Relaxed structures from a DFT study of In on Zn's site next to a vacancy of Se in ZnSe (F-43m)

They can include metastable forms and reference structures, such as a clean host or a free molecule. Learned potentials proposed many of the starting structures, and made any amorphous part.

A periodic cell (InSe127Zn127, charge +1), relaxed in DD-r2SCAN (15.6% exact exchange):
255
Lattice="-11.328 11.328 11.328 11.328 -11.328 11.328 11.328 11.328 -11.328" pbc="T T T"
Se 9.912 9.911 -9.911
Zn 11.33 8.502 -8.493
Se 9.913 7.083 -7.078
Se 7.08 9.911 -7.082
Se 9.911 12.741 -7.081
Se 7.073 15.566 -7.074
Zn 11.33 5.671 -5.663
Zn 8.495 8.5 -5.663
Zn 11.328 11.325 -5.666
Zn 8.494 14.149 -5.664
Se 7.082 7.076 -4.251
Se 15.575 4.248 -4.248
Se 12.748 7.079 -4.246
Se 9.913 9.911 -4.248
Se 7.077 12.74 -4.246
Se 4.244 15.572 -4.246
Zn 5.661 2.832 -2.831
Zn 11.33 2.833 -2.824
Zn 16.995 2.838 -2.828
Zn 8.496 5.664 -2.831
Zn 14.166 5.668 -2.828
Zn 5.67 8.493 -2.835
Zn 11.328 8.495 -2.833
Zn 8.499 11.326 -2.834
Zn 5.664 14.16 -2.834
Se 9.913 1.418 -1.413
Se 15.577 1.421 -1.416
Se 1.421 4.238 -1.422
Se 7.082 4.245 -1.42
Se 12.748 4.249 -1.416
Se 4.248 7.075 -1.42
Se 9.912 7.078 -1.418
Se 7.083 9.909 -1.419
Se 4.243 12.739 -1.414
Se 9.91 12.742 -1.415
Se 7.076 15.573 -1.414
Se 4.244 18.404 -1.414
Se 1.413 21.239 -1.415
Zn 5.661 -0.001 0.004
Zn 11.33 0.003 0.006
Zn 16.99 0.001 -0.001
Zn 22.653 -0.001 -0.001
Zn 2.831 2.821 -0.001
Zn 8.495 2.833 0.004
Zn 14.171 2.844 0.004
Zn 19.822 2.826 -0.002
Zn 5.67 5.661 -0.003
Zn 11.328 5.663 -0.001
Zn 2.871 8.501 0.005
Zn 8.501 8.495 0
Zn 14.154 8.494 -0.001
Zn 5.683 11.335 -0.009
Zn 11.327 11.325 -0.001
Zn 2.846 14.174 -0.005
Zn 0.006 17.012 -0.009
Se 4.247 -1.417 1.418
Se 9.912 -1.415 1.416
Se 15.575 -1.414 1.415
Se 1.414 1.413 1.416
Se 7.08 1.414 1.415
Se 12.75 1.422 1.413
Se 18.405 1.415 1.416
Se 4.254 4.239 1.408
Se 9.913 4.247 1.415
Se 15.594 4.266 1.411
Se 1.427 7.054 1.378
Se 7.083 7.077 1.413
Se 12.742 7.078 1.416
Se 4.269 9.91 1.414
Se 9.911 9.913 1.417
Se 1.406 12.735 1.431
Se 7.082 12.746 1.418
Se 4.245 15.574 1.422
Se 1.417 18.411 1.418
Zn 5.662 -2.833 2.833
Zn 11.325 -2.833 2.832
Zn 16.989 -2.828 2.831
Zn 2.829 -0.003 2.833
Zn 8.494 -0.003 2.832
Zn 14.157 0.001 2.829
Zn 19.822 -0.001 2.829
Zn -0.004 2.825 2.828
Zn 5.667 2.824 2.834
Zn 11.328 2.83 2.829
Zn 16.985 2.83 2.827
Zn 2.854 5.636 2.835
Zn 8.499 5.662 2.831
Zn 14.157 5.657 2.827
Zn 5.683 8.487 2.839
Zn 11.327 8.495 2.83
Zn 2.868 11.316 2.82
Zn 8.501 11.331 2.835
Zn -0.013 14.197 2.82
Zn 5.671 14.161 2.835
Zn -2.841 17.012 2.839
Zn 2.832 16.999 2.835
Zn 0.205 8.245 3.038
Se 7.078 -1.416 4.247
Se 12.742 -1.416 4.245
Se 4.245 1.415 4.247
Se 9.911 1.415 4.245
Se 15.573 1.415 4.247
Se 1.412 4.248 4.245
Se 12.742 4.245 4.247
Se 7.077 4.25 4.244
Se 4.243 7.081 4.243
Se 9.91 7.081 4.246
Se 1.406 9.927 4.239
Se 7.082 9.914 4.25
Se 12.74 9.912 4.247
Se -1.402 12.735 4.239
Se 4.243 12.741 4.246
Se 1.413 15.571 4.246
Se 4.249 -4.249 4.253
Se 1.422 -1.419 4.255
Se -1.455 7.054 4.26
Se 15.565 7.074 4.254
Zn 5.667 -5.66 5.671
Zn 16.989 -5.663 5.664
Zn 2.843 -2.828 5.676
Zn 8.494 -2.834 5.658
Zn 14.159 -2.833 5.653
Zn 5.657 -0.005 5.662
Zn 11.323 -0.004 5.657
Zn 16.995 0.002 5.657
Zn 2.832 2.827 5.665
Zn 8.494 2.831 5.653
Zn 14.16 2.832 5.659
Zn 0.002 5.636 5.687
Zn 5.664 5.662 5.664
Zn 11.329 5.668 5.657
Zn 16.985 5.657 5.662
Zn -2.827 8.501 5.704
Zn 2.846 8.49 5.679
Zn 8.499 8.496 5.665
Zn 14.148 8.495 5.663
Zn -0.013 11.316 5.701
Zn 5.671 11.331 5.665
Zn 11.324 11.329 5.662
Zn -2.838 14.174 5.679
Zn 2.834 14.163 5.667
Se 9.906 -7.062 7.099
Se 12.749 -4.254 7.07
Se 7.085 -4.243 7.086
Se 4.266 -1.421 7.099
Se 9.91 -1.417 7.078
Se 15.582 -1.424 7.072
Se 1.414 1.415 7.078
Se 7.073 1.422 7.07
Se 12.74 1.413 7.08
Se -1.424 4.239 7.087
Se 4.244 4.25 7.077
Se 9.904 4.254 7.072
Se -4.253 7.075 7.081
Se 1.41 7.081 7.076
Se 7.076 7.082 7.077
Se 12.739 7.077 7.082
Se -1.419 9.91 7.101
Se 4.245 9.918 7.078
Se 9.91 9.914 7.079
Se -4.247 12.739 7.076
Se 1.413 12.741 7.076
Se 7.079 12.749 7.081
Se -7.078 15.573 7.077
Se -1.411 15.574 7.078
Zn 14.157 -5.671 8.49
Zn 8.495 -5.633 8.527
Zn 11.297 -2.881 8.47
Zn 5.694 -2.832 8.527
Zn 2.829 -0.005 8.49
Zn 8.446 -0.03 8.47
Zn 14.182 0.002 8.468
Zn 0.001 2.824 8.5
Zn 5.657 2.83 8.49
Zn 11.33 2.854 8.468
Zn -2.836 5.661 8.503
Zn 2.831 5.662 8.497
Zn 8.492 5.671 8.493
Zn 14.159 5.665 8.494
Zn -5.668 8.493 8.503
Zn 0.006 8.487 8.516
Zn 5.664 8.497 8.496
Zn 11.326 8.5 8.494
Zn -2.841 11.335 8.516
Zn 2.832 11.331 8.504
Zn 8.494 11.329 8.495
Se 7.085 -7.074 9.918
Se 4.253 -4.243 9.918
Se 12.755 -1.454 9.886
Se 1.414 -1.416 9.91
Se 4.237 1.422 9.906
Se 9.873 1.428 9.886
Se 7.075 4.249 9.907
Se 12.738 4.244 9.914
Se 1.412 4.25 9.91
Se -1.42 7.077 9.916
Se 4.244 7.082 9.908
Se 9.908 7.083 9.909
Se -4.252 9.909 9.916
Se 1.417 9.914 9.915
Se 7.077 9.913 9.91
Se -7.078 12.74 9.91
Se 9.9 -4.202 9.958
Se 7.125 -1.427 9.958
Zn 11.533 0.206 11.077
Zn 11.297 -5.69 11.279
Zn 5.694 -5.633 11.328
Zn 5.637 -0.03 11.279
Zn -2.829 2.833 11.328
Zn 2.82 2.831 11.327
Zn 8.501 2.872 11.333
Zn -5.664 5.664 11.329
Zn -0.002 5.662 11.332
Zn 5.66 5.671 11.325
Zn -8.496 8.5 11.328
Zn -2.833 8.495 11.334
Zn 2.832 8.496 11.332
Zn 8.495 8.502 11.328
In 9.022 -2.305 11.855
Se 9.91 -7.082 12.743
Se 7.125 -4.202 12.733
Se 4.245 -1.417 12.743
Se 1.412 1.415 12.744
Se 7.053 1.428 12.706
Se -1.418 4.247 12.746
Se 4.239 4.255 12.736
Se 9.909 4.269 12.742
Se -4.251 7.078 12.745
Se 1.413 7.081 12.743
Se 7.076 7.083 12.741
Zn 8.446 -5.69 14.13
Zn 5.637 -2.881 14.13
Zn 2.825 -0.004 14.156
Zn -0.004 2.83 14.161
Zn 5.635 2.854 14.163
Zn -2.834 5.663 14.161
Zn 2.824 5.668 14.162
Zn 8.244 0.206 14.366
Se 7.053 -1.454 15.588
Se -1.42 1.422 15.583
Se 4.247 1.413 15.573
Se -4.249 4.249 15.581
Se 1.414 4.246 15.575
Se 7.081 4.244 15.571
Se -1.417 7.078 15.575
Se 4.25 7.078 15.572
Zn 5.635 0.002 17.015
Zn -2.829 2.844 17.004
Zn 2.826 2.832 16.993
Zn -0.006 5.657 16.99
Se 4.239 -1.424 18.415
Se 1.414 1.415 18.406
Zn 2.824 0.002 19.828
Zn -0.006 2.83 19.818
Se -1.417 1.415 21.238

A periodic cell (InSe127Zn127, charge -1), relaxed in DD-r2SCAN (15.6% exact exchange):
255
Lattice="-11.328 11.328 11.328 11.328 -11.328 11.328 11.328 11.328 -11.328" pbc="T T T"
Se 9.912 9.912 -9.914
Zn 8.506 11.34 -8.497
Se 7.095 9.91 -7.09
Se 12.733 9.912 -7.085
Zn 8.496 8.488 -5.661
Zn 14.152 8.491 -5.675
Se 15.58 4.253 -4.25
Se 12.749 7.069 -4.252
Se 7.078 12.753 -4.253
Se 9.912 4.248 -4.227
Se 7.072 7.073 -4.248
Se 9.913 9.911 -4.249
Zn 5.663 2.835 -2.818
Zn 11.333 2.852 -2.798
Zn 17.004 2.856 -2.82
Zn 8.492 5.668 -2.824
Zn 14.183 5.677 -2.82
Zn 5.644 8.489 -2.832
Zn 11.336 8.494 -2.837
Zn 8.49 11.329 -2.837
Zn 5.649 14.153 -2.827
Se 4.235 1.429 -1.4
Se 9.91 1.426 -1.395
Se 15.6 1.434 -1.396
Se 1.411 4.271 -1.41
Se 7.065 4.265 -1.4
Se 12.761 4.273 -1.396
Se 4.214 7.094 -1.407
Se 9.912 7.09 -1.414
Se 7.068 9.912 -1.425
Se 4.227 12.73 -1.42
Se 9.911 12.731 -1.41
Se 7.064 15.552 -1.393
Se 4.223 18.393 -1.393
Zn 5.652 0.009 0.008
Zn 11.341 0.014 0.011
Zn 17.015 0.01 0.009
Zn 8.486 2.846 0.008
Zn 2.82 2.859 0.007
Zn 14.212 2.885 0.015
Zn 0.035 5.733 0.025
Zn 5.631 5.68 0.005
Zn 11.337 5.688 0.009
Zn 2.75 8.465 0.042
Zn 8.487 8.504 -0.004
Zn 5.637 11.309 0
Zn 2.727 14.056 0.01
Zn 8.488 14.137 0.011
Zn 5.62 16.949 0.014
Zn 2.808 19.817 0.011
Se 1.25 12.579 1.344
Se 4.23 -1.415 1.416
Se 9.913 -1.414 1.415
Se 15.593 -1.415 1.414
Se 1.397 1.434 1.414
Se 7.053 1.444 1.422
Se 12.773 1.446 1.408
Se 18.427 1.435 1.415
Se -1.413 4.289 1.416
Se 4.174 4.322 1.433
Se 9.912 4.266 1.414
Se 15.654 4.327 1.396
Se 7.062 7.099 1.412
Se 12.762 7.1 1.415
Se 4.213 9.908 1.411
Se 9.911 9.912 1.414
Se 7.062 12.725 1.418
Se 4.181 15.51 1.401
Se 1.396 18.391 1.418
Se 1.207 7.28 1.503
Zn 2.808 0.009 2.821
Zn 8.484 0.013 2.818
Zn 14.175 0.011 2.82
Zn 11.338 2.848 2.82
Zn -0.018 2.866 2.831
Zn 5.613 2.883 2.813
Zn 17.012 2.867 2.823
Zn 8.487 5.688 2.818
Zn 14.194 5.685 2.823
Zn 2.69 5.802 2.794
Zn 5.634 8.511 2.833
Zn 11.339 8.507 2.831
Zn 2.754 11.3 2.823
Zn 8.487 11.318 2.834
Zn -0.029 14.083 2.823
Zn 5.632 14.138 2.828
Zn -2.818 16.962 2.833
Zn 2.809 16.961 2.828
Zn -0.011 19.816 2.834
Zn -0.565 9.009 3.003
Zn -2.314 10.758 3.006
Se 7.071 -1.417 4.226
Se 12.753 -1.413 4.224
Se 4.224 1.433 4.226
Se 9.914 1.426 4.224
Se 15.594 1.433 4.228
Se -4.233 4.281 4.236
Se 1.402 4.277 4.245
Se 7.06 4.275 4.223
Se 12.76 4.267 4.228
Se 4.214 7.096 4.242
Se 9.909 7.096 4.238
Se 4.207 12.725 4.231
Se 9.911 12.734 4.243
Se -4.233 15.543 4.242
Se 1.396 15.536 4.231
Se 7.063 15.56 4.232
Se 4.231 18.392 4.232
Se -1.415 1.429 4.253
Se -1.436 7.067 4.328
Se -4.261 9.893 4.327
Se 1.395 9.92 4.298
Se 7.065 9.913 4.254
Se -1.409 12.723 4.297
Se -1.416 18.394 4.254
Zn 8.5 -2.827 5.642
Zn 14.182 -2.839 5.62
Zn 5.643 0.007 5.626
Zn 11.324 -0.003 5.642
Zn 17.008 0.009 5.642
Zn 14.166 2.839 5.642
Zn 8.488 2.855 5.62
Zn 5.638 5.679 5.648
Zn 11.336 5.681 5.642
Zn -5.649 16.966 5.648
Zn 0 0.009 5.666
Zn -2.833 2.857 5.661
Zn 2.819 2.855 5.65
Zn -5.661 5.668 5.667
Zn -0.005 5.666 5.694
Zn -2.876 8.452 5.726
Zn 2.813 8.505 5.678
Zn 8.487 8.497 5.667
Zn -5.662 11.323 5.693
Zn 5.638 11.332 5.662
Zn 0.038 11.366 5.719
Zn -2.824 14.141 5.678
Zn 2.827 14.156 5.669
Zn 8.491 14.153 5.653
Zn 0.003 16.966 5.662
Zn 5.661 16.99 5.651
Se 12.776 -4.276 7.013
Se 15.593 -1.42 7.041
Se 7.051 1.45 7.013
Se 12.747 1.42 7.046
Se 9.906 4.266 7.041
Se 7.081 -4.245 7.053
Se 4.245 -1.414 7.055
Se 9.912 -1.415 7.056
Se 1.424 1.421 7.08
Se -1.418 4.238 7.112
Se 15.572 4.245 7.078
Se 4.241 4.256 7.077
Se -4.279 7.05 7.149
Se 1.417 7.08 7.111
Se 7.072 7.073 7.08
Se 12.752 7.079 7.075
Se -7.091 9.911 7.111
Se -1.417 9.912 7.101
Se 4.248 9.913 7.101
Se 9.91 9.914 7.079
Se -4.249 12.746 7.111
Se 7.068 12.75 7.076
Se 1.441 12.77 7.141
Se -7.073 15.57 7.077
Zn 11.358 -2.881 8.423
Zn 8.446 0.032 8.423
Zn 14.178 0.001 8.447
Zn 11.328 2.851 8.447
Zn 11.331 -8.475 8.495
Zn 8.5 -5.655 8.476
Zn 14.162 -5.667 8.489
Zn 5.672 -2.827 8.476
Zn 2.852 0.004 8.495
Zn 0.005 2.821 8.51
Zn 5.66 2.835 8.489
Zn -2.837 5.644 8.533
Zn 8.488 5.645 8.496
Zn 2.834 5.664 8.51
Zn 14.152 5.65 8.501
Zn -5.685 8.492 8.532
Zn -0.007 8.503 8.511
Zn 5.668 8.493 8.505
Zn 11.328 8.491 8.491
Zn -8.507 11.334 8.51
Zn -2.825 11.322 8.511
Zn 2.851 11.334 8.53
Zn 8.493 11.337 8.491
Se 12.782 -1.453 9.82
Se 9.874 1.455 9.82
Se 9.91 -9.898 9.904
Se 7.097 -7.049 9.916
Se 9.954 -4.264 9.854
Se 4.277 -4.23 9.916
Se 1.429 -1.417 9.904
Se 7.063 -1.373 9.854
Se 4.269 1.412 9.918
Se 1.427 4.236 9.928
Se 7.093 4.216 9.921
Se 12.729 4.228 9.908
Se -1.415 7.073 9.933
Se 4.264 7.067 9.928
Se 9.911 7.069 9.903
Se -4.256 9.914 9.933
Se 1.425 9.911 9.933
Se 7.089 9.913 9.914
Se 12.73 9.912 9.918
Zn 11.149 -0.177 11.118
Zn 11.318 -11.316 11.326
Zn 8.518 -8.462 11.332
Zn 2.865 -2.808 11.332
Zn 0.011 -0.009 11.326
Zn 2.858 2.821 11.335
Zn 5.679 5.632 11.333
Zn 11.308 5.638 11.328
Zn 0.008 5.653 11.336
Zn -2.843 8.486 11.339
Zn 2.845 8.487 11.336
Zn 8.503 8.488 11.324
Zn 5.804 -5.523 11.356
In 9.217 -2.109 11.431
Zn 5.732 0.037 11.353
Zn 8.463 2.751 11.37
Se 7.279 -4.048 12.679
Se 4.288 -1.412 12.744
Se 1.433 1.398 12.742
Se -1.416 4.231 12.744
Se 9.907 4.213 12.739
Se -4.273 7.056 12.738
Se 7.099 7.062 12.74
Se 7.278 1.208 12.83
Se 4.32 4.175 12.761
Se 1.443 7.054 12.75
Zn 5.749 -2.83 14.15
Zn 5.801 2.691 14.121
Zn 0.009 2.809 14.149
Zn 2.881 5.614 14.141
Zn 0.012 8.485 14.146
Zn 5.687 8.488 14.146
Zn 8.497 -5.578 14.15
Zn 2.865 -0.017 14.159
Zn -2.842 5.649 14.151
Zn -5.68 8.487 14.151
Se 4.28 -4.232 15.564
Se 1.428 -1.414 15.581
Se 4.276 1.403 15.573
Se 1.432 4.225 15.554
Se -1.418 7.072 15.554
Se 4.275 7.061 15.551
Zn 2.856 -2.832 16.989
Zn 0.008 0.001 16.994
Zn 2.854 2.82 16.978
Zn 0.006 5.644 16.954
Se 1.42 1.425 18.408
Se -1.415 4.246 18.383

A periodic cell (InSe127Zn127, charge +3), relaxed in r2SCAN:
255
Lattice="-11.3332 11.3332 11.3332 11.3332 -11.3332 11.3332 11.3332 11.3332 -11.3332" pbc="T T T"
Zn 11.329 8.498 -8.49
Se 9.916 7.082 -7.082
Se 7.088 9.906 -7.085
Zn 5.666 5.671 -5.666
Zn 8.504 8.488 -5.663
Zn 5.678 11.284 -5.655
Se 7.081 7.084 -4.251
Se 12.746 7.085 -4.255
Se 9.916 9.915 -4.253
Se 4.252 4.256 -4.248
Se 9.918 4.254 -4.248
Se 4.248 9.906 -4.245
Se 7.083 12.742 -4.249
Zn 14.152 5.653 -2.864
Zn 5.665 2.852 -2.829
Zn 2.836 5.673 -2.834
Zn 8.49 5.663 -2.843
Zn 5.669 8.488 -2.829
Zn 11.333 8.497 -2.843
Zn 8.516 11.311 -2.816
Zn 5.705 14.055 -2.721
Zn 2.77 17.063 -2.71
Se 4.261 1.432 -1.403
Se 9.919 1.422 -1.414
Se 1.425 4.246 -1.424
Se 7.085 4.254 -1.414
Se 12.747 4.253 -1.418
Se 4.25 7.082 -1.416
Se 9.901 7.094 -1.431
Se 1.411 9.909 -1.412
Se 7.08 9.915 -1.416
Se 4.225 12.714 -1.38
Se 1.396 15.57 -1.395
Zn 14.15 2.786 -0.055
Zn -0.006 0.006 0.007
Zn 5.663 0.019 0.027
Zn 2.834 2.846 0.009
Zn 8.491 2.832 -0.005
Zn 0.026 5.67 -0.018
Zn 5.662 5.667 -0.001
Zn 11.286 5.662 -0.046
Zn 2.842 8.498 -0.003
Zn 8.489 8.497 0.001
Zn 0.006 11.339 -0.006
Zn 5.675 11.306 0.028
Zn 2.828 14.164 0.031
Zn -0.019 17.003 0.027
Se 4.254 -1.411 1.426
Se 9.921 -1.411 1.425
Se 1.424 1.412 1.411
Se 7.087 1.425 1.425
Se 12.749 1.418 1.416
Se 18.43 1.396 1.396
Se -1.396 4.236 1.396
Se 15.609 4.232 1.383
Se 4.252 4.252 1.419
Se 9.914 4.253 1.415
Se 1.425 7.079 1.412
Se 7.077 7.085 1.414
Se 12.721 7.12 1.388
Se -1.418 9.917 1.416
Se 4.246 9.907 1.427
Se 9.91 9.92 1.413
Se 1.411 12.745 1.425
Se 7.08 12.75 1.418
Se -1.425 15.579 1.425
Se 4.247 15.579 1.428
Se 1.411 18.413 1.426
Se -1.412 21.242 1.411
Zn 13.791 5.306 2.458
Zn 5.663 -2.832 2.845
Zn 2.835 0.004 2.843
Zn 8.487 -0.009 2.834
Zn 14.14 -0.045 2.808
Zn 19.835 -0.03 2.828
Zn 16.936 2.711 2.771
Zn 0.03 2.831 2.828
Zn 5.66 2.835 2.837
Zn 11.278 2.786 2.818
Zn -2.711 5.73 2.771
Zn 2.844 5.67 2.833
Zn 8.469 5.653 2.82
Zn 0.044 8.526 2.808
Zn 5.664 8.494 2.839
Zn 11.265 8.49 2.844
Zn 2.842 11.337 2.836
Zn 8.489 11.333 2.837
Zn -2.786 11.388 2.818
Zn 0.008 14.179 2.834
Zn 5.669 14.162 2.846
Zn -2.835 17.006 2.837
Zn 2.832 17.003 2.845
Se 1.426 -1.426 4.246
Se -1.381 1.381 4.226
Se 15.58 1.368 4.248
Se 1.427 4.245 4.248
Se -1.368 7.086 4.248
Se 9.879 7.084 4.249
Se 7.077 9.92 4.249
Se 4.251 -4.252 4.251
Se 9.916 -4.251 4.252
Se 15.585 -4.251 4.252
Se 7.08 -1.419 4.253
Se 12.744 -1.425 4.254
Se 4.251 1.417 4.251
Se 9.901 1.404 4.262
Se 7.077 4.248 4.253
Se 12.716 4.232 4.277
Se 4.25 7.081 4.252
Se 1.425 9.922 4.254
Se -4.232 9.95 4.277
Se -1.404 12.765 4.262
Se 4.25 12.75 4.252
Se -4.248 15.589 4.253
Se 1.418 15.586 4.253
Zn 14.103 2.711 5.604
Zn -2.711 8.563 5.604
Zn 11.331 -5.662 5.667
Zn 2.839 -2.839 5.665
Zn 8.498 -2.836 5.661
Zn 14.165 -2.845 5.664
Zn 0.027 -0.028 5.676
Zn 5.666 0.002 5.663
Zn 11.314 -0.026 5.663
Zn -2.722 2.722 5.706
Zn 2.845 2.829 5.67
Zn 8.481 2.829 5.666
Zn 0.049 5.655 5.678
Zn 5.662 5.667 5.667
Zn 11.251 5.675 5.658
Zn 2.844 8.501 5.664
Zn 8.469 8.514 5.68
Zn 5.662 11.335 5.667
Zn 0.026 11.352 5.663
Zn -2.83 14.185 5.666
Zn 2.836 14.168 5.661
Zn -0.002 17 5.663
In -5.288 5.288 6.046
Se 7.085 -4.252 7.078
Se 12.752 -4.252 7.081
Se 4.248 -1.414 7.078
Se 9.908 -1.425 7.088
Se 1.418 1.417 7.081
Se 7.079 1.415 7.085
Se 12.729 1.396 7.097
Se -1.409 4.25 7.084
Se 9.905 4.245 7.088
Se 4.249 4.252 7.082
Se 1.427 7.085 7.088
Se 7.077 7.081 7.086
Se 12.716 7.057 7.102
Se -1.396 9.937 7.097
Se 4.252 9.914 7.081
Se 9.914 9.919 7.081
Se -7.057 9.951 7.102
Se 7.085 12.748 7.08
Se -4.246 12.761 7.088
Se 1.425 12.758 7.088
Se 4.252 15.581 7.078
Se 15.449 4.14 7.194
Se -4.139 7.217 7.194
Zn 11.328 -8.491 8.501
Zn 8.504 -5.666 8.482
Zn 5.68 -2.82 8.469
Zn 11.342 -2.834 8.488
Zn 2.836 0 8.49
Zn 8.501 0.005 8.492
Zn 14.161 -0.03 8.503
Zn 0.022 2.817 8.517
Zn 5.669 2.843 8.491
Zn 11.312 2.829 8.505
Zn 2.845 5.664 8.505
Zn 8.481 5.667 8.504
Zn 0.03 8.505 8.503
Zn 5.66 8.497 8.499
Zn 11.278 8.516 8.547
Zn 2.834 11.324 8.488
Zn 8.491 11.338 8.501
Zn -8.516 11.389 8.548
Zn -2.829 11.354 8.504
Zn -0.005 14.165 8.492
Zn 5.665 14.162 8.482
Zn -2.722 5.628 8.612
Zn -5.73 8.563 8.623
Se 7.088 -7.088 9.906
Se 9.929 -4.262 9.902
Se 4.249 -4.249 9.88
Se 1.413 -1.413 9.911
Se 7.08 -1.415 9.915
Se -1.415 1.415 9.919
Se 4.239 1.432 9.902
Se 9.911 1.414 9.92
Se -4.25 4.25 9.925
Se 7.079 4.248 9.919
Se 1.418 4.253 9.917
Se 4.251 7.083 9.917
Se 9.901 7.072 9.93
Se -9.918 9.917 9.916
Se -4.237 9.937 9.938
Se 1.424 9.922 9.922
Se 7.087 9.908 9.909
Se 4.261 12.737 9.902
Se -7.086 7.086 9.966
Se -1.381 7.108 9.953
Zn 8.504 -8.504 11.312
Zn 5.658 -5.658 11.252
Zn 2.843 -2.843 11.266
Zn 8.547 -2.818 11.278
Zn 0.002 -0.002 11.335
Zn 5.671 0.046 11.287
Zn 2.836 2.844 11.334
Zn 8.501 2.842 11.328
Zn 5.666 5.671 11.332
Zn 2.835 8.491 11.33
Zn 8.487 8.499 11.342
Zn -0.006 11.327 11.328
Zn 5.663 11.307 11.315
Zn -2.817 2.817 11.356
Zn -5.655 5.655 11.383
Zn 0.027 5.658 11.361
Zn -8.526 8.526 11.378
Zn -2.831 8.505 11.364
Se 7.101 -4.277 12.716
Se 4.212 -1.388 12.721
Se 1.413 1.422 12.747
Se 7.08 1.418 12.748
Se 4.248 4.256 12.747
Se 4.254 9.908 12.745
Se -1.417 4.253 12.751
Se -4.246 7.085 12.761
Se 1.426 7.087 12.76
Se 7.08 7.081 12.752
Zn 6.027 -2.458 13.791
Zn 2.843 0.068 14.177
Zn 0 2.844 14.17
Zn 5.68 2.864 14.153
Zn -2.829 5.664 14.179
Zn 2.839 5.669 14.172
Zn -0.004 8.491 14.169
Zn 5.663 8.489 14.166
Se 7.194 -7.194 15.45
Se 1.388 -1.388 15.546
Se -1.432 1.432 15.572
Se 4.249 1.454 15.582
Se -4.252 4.252 15.583
Se 1.413 4.256 15.582
Zn -0.047 0.046 17.005
Zn 5.658 0.082 16.991
Zn -2.843 2.843 17.003
Zn 2.819 2.864 17.014
Zn -5.667 5.667 16.996
Zn 2.457 -2.458 17.361
Se 1.414 1.418 18.414
Se -1.415 4.248 18.413
Se -1.414 1.414 21.245
